DFT results

tetragonal AlAgCa₂Te₄ (I4̄2m); PET-OMAD-S (machine-learned potential); E_form: -0.77 eV per atom
tetragonal VNb₂HfC₄ (I4/mmm); DFT-LDA; density of states within about 0.2 eV of the Fermi energy: 0.408 states/eV per atom
monoclinic Ga₂Se₃, (001) biaxial strain, ε = +0.8%; r²SCAN+rVV10; energy difference ΔE with respect to the unstrained lattice: 0.858 meV per atom; mean biaxial stress (tension positive): 0.684 GPa
hexagonal SnCoCd₂ (P6₃/mmc); PBEsol+DMFT; largest lasting magnetic moment of any d shell in the paramagnetic regime: 0.158 μB; max. d-shell μ_inst: 1.338 μB; mass enhancement factor: 1.355
tetragonal PoAlGaTe₄ (I4̄); PET-MAD-S 1.6 (machine-learned potential); bulk modulus: 18 GPa
HgPtCl6 (C2/m), +3% uniaxial strain along [001]; DFT-LDA; volume per atom: 23.1 Å³ per atom
Ge2MnSe4 (R-3m), at 3 GPa; HSE; calculated energy band gap: 0.00 eV
tetragonal Ag₄BC (P4/mmm); vdW-DF-cx; volume per atom: 14.3 Å³ per atom
tetragonal Cu₂LuLaO₂Se₂ (P4mm), (100) biaxial strain, ε = +2%; r²SCAN (remark: doubtful); ε∞ (isotropic average): 7.300; long-wavelength index of refraction (isotropic average): 2.702
Nb2RuN (P-6m2); PET-OMat-S (machine-learned potential); lowest optical-branch frequency at the BZ center (negative for an imaginary mode): 80.12 cm^-1
triclinic NbTe₂IBr (P1̄); r²SCAN+D3(BJ) (remark: without LO-TO splitting); highest optical phonon frequency at Γ: 262 cm^-1
Rb2AuAgTe2 (C2/m); PET-OMAD-S (machine-learned potential); lowest optical-branch frequency at the BZ center (negative for an imaginary mode): 15.36 cm^-1